Simulation summary

Task: estimate the PBEsol result for CoMo$_{4}$Nb (space group Cmm2, #35) (keeping the NbWMo$_{4}$ lattice).
Answer: lowest optical-branch frequency at the BZ center (negative for an imaginary mode) -76.43 cm^-1

Task: estimate the HSE06 result for GePt$_{10}$Sn (space group P-1, #2).
Answer: average volume per atom 15.5 A^3/atom